First-principles data

Formula & Symmetry & Functional & Result \\
\hline
ordered BaIn2.5Ga1.5 & P-4m2 & r2SCAN & unscreened Drude plasma energy 3.58 eV; lowest bare plasma energy over all polarisations 1.94 eV; lowest bulk plasmon energy 10.98 eV; localised surface plasmon Q factor (−ε1/ε2) for 633 nm light 0.04; opaque-surface solar absorptance α_sol 37 %; light transmittance τv of a 10 nm layer 16 % \\
nickel tin antimonide (Ni12Sn3Sb) & P4/mmm & r2SCAN & unscreened Drude plasma energy 2.19 eV; lowest bare plasma energy over all polarisations 1.91 eV; lowest bulk plasmon energy 16.61 eV; localised surface plasmon Q factor (−ε1/ε2) for 633 nm light 0.68; opaque-surface solar absorptance α_sol 35 %; light transmittance τv of a 10 nm layer 28 % \\
CaRh2Zn2B & P4/mmm & r2SCAN & unscreened Drude plasma energy 4.12 eV; lowest bare plasma energy over all polarisations 4.03 eV; lowest bulk plasmon energy 14.17 eV; localised surface plasmon Q factor (−ε1/ε2) for 633 nm light 0.02; opaque-surface solar absorptance α_sol 49 %; light transmittance τv of a 10 nm layer 36 % \\
Ca2Zn5Ge & Cmcm & r2SCAN & unscreened Drude plasma energy 3.76 eV; lowest bare plasma energy over all polarisations 3.17 eV; lowest bulk plasmon energy 12.55 eV; localised surface plasmon Q factor (−ε1/ε2) for 633 nm light 0.19; opaque-surface solar absorptance α_sol 36 %; light transmittance τv of a 10 nm layer 25 % \\
intermetallic Ba2AgAu & Pmc21 & r2SCAN & unscreened Drude plasma energy 2.62 eV; lowest bare plasma energy over all polarisations 2.48 eV; lowest bulk plasmon energy 7.25 eV; localised surface plasmon Q factor (−ε1/ε2) for 633 nm light 0.45; opaque-surface solar absorptance α_sol 44 %; light transmittance τv of a 10 nm layer 45 % \\
intermetallic Ca5Mg2 & R-3m & r2SCAN & unscreened Drude plasma energy 3.43 eV; lowest bare plasma energy over all polarisations 3.23 eV; lowest bulk plasmon energy 9.12 eV; localised surface plasmon Q factor (−ε1/ε2) for 633 nm light 1.8; opaque-surface solar absorptance α_sol 25 %; light transmittance τv of a 10 nm layer 58 % \\
intermetallic LaPd2Ga5 & Immm & r2SCAN & unscreened Drude plasma energy 5.11 eV; lowest bare plasma energy over all polarisations 4.36 eV; lowest bulk plasmon energy 13.53 eV; localised surface plasmon Q factor (−ε1/ε2) for 633 nm light 0.13; opaque-surface solar absorptance α_sol 37 %; light transmittance τv of a 10 nm layer 19 % \\
neodymium silver arsenide (NdAgAs2) & P4/nmm & r2SCAN & unscreened Drude plasma energy 4.97 eV; lowest bare plasma energy over all polarisations 0.98 eV; lowest bulk plasmon energy 14.88 eV; opaque-surface solar absorptance α_sol 48 %; light transmittance τv of a 10 nm layer 36 %; hyperbolic window width 1.01 eV \\
KZrS2 & R-3m & r2SCAN & unscreened Drude plasma energy 3.65 eV; lowest bare plasma energy over all polarisations 1.06 eV; lowest bulk plasmon energy 1.74 eV; onset of interband transitions 2.65 eV; photon-energy span of the clear window above the plasmon 0.90 eV; opaque-surface solar absorptance α_sol 63 % \\
intermetallic SrInGa3 & Cmcm & r2SCAN & unscreened Drude plasma energy 4.32 eV; lowest bare plasma energy over all polarisations 2.34 eV; lowest bulk plasmon energy 12.31 eV; localised surface plasmon Q factor (−ε1/ε2) for 633 nm light 0.01; opaque-surface solar absorptance α_sol 39 %; light transmittance τv of a 10 nm layer 18 % \\
Ti4ZnSnC2 & P-6m2 & r2SCAN & unscreened Drude plasma energy 3.44 eV; lowest bare plasma energy over all polarisations 1.35 eV; lowest bulk plasmon energy 15.89 eV; localised surface plasmon Q factor (−ε1/ε2) for 633 nm light 0.07; opaque-surface solar absorptance α_sol 46 %; light transmittance τv of a 10 nm layer 30 % \\
HoCuIn & P-62m & r2SCAN & unscreened Drude plasma energy 3.81 eV; lowest bare plasma energy over all polarisations 2.51 eV; lowest bulk plasmon energy 13.42 eV; localised surface plasmon Q factor (−ε1/ε2) for 633 nm light 0.04; opaque-surface solar absorptance α_sol 43 %; light transmittance τv of a 10 nm layer 25 % \\
Zr3HfBN3 & Pm-3m & r2SCAN & unscreened Drude plasma energy 5.46 eV; lowest bulk plasmon energy 16.22 eV; localised surface plasmon Q factor (−ε1/ε2) for 633 nm light 0.25; opaque-surface solar absorptance α_sol 41 %; light transmittance τv of a 10 nm layer 43 %; average interband contribution to Im(ε) in the 800–2500 nm range 27 \\
palladium zinc arsenide (Pd6ZnAs) & P4/mmm & r2SCAN & unscreened Drude plasma energy 3.84 eV; lowest bare plasma energy over all polarisations 3.78 eV; localised surface plasmon Q factor (−ε1/ε2) for 633 nm light 0.20; opaque-surface solar absorptance α_sol 35 %; light transmittance τv of a 10 nm layer 14 %; hyperbolic window width 0.00 eV \\
intermetallic NaAuSn & Pnma & r2SCAN & unscreened Drude plasma energy 4.00 eV; lowest bare plasma energy over all polarisations 3.21 eV; lowest bulk plasmon energy 10.82 eV; localised surface plasmon Q factor (−ε1/ε2) for 633 nm light 0.17; opaque-surface solar absorptance α_sol 40 %; light transmittance τv of a 10 nm layer 23 % \\
lithium samarium copper phosphide (LiSmCu2P2) & P-3m1 & r2SCAN & unscreened Drude plasma energy 2.07 eV; lowest bare plasma energy over all polarisations 1.96 eV; lowest bulk plasmon energy 16.43 eV; opaque-surface solar absorptance α_sol 56 %; light transmittance τv of a 10 nm layer 32 %; hyperbolic window width 0.00 eV \\